First-principles data

formula, space group, case, method, magnetic moment [μB/atom]
Ce2PdIn8, P4/mmm, -, mTASK, 0.19
NpPt, Cmcm, +1% isotropic strain within the (001) plane, HSE06, 2.13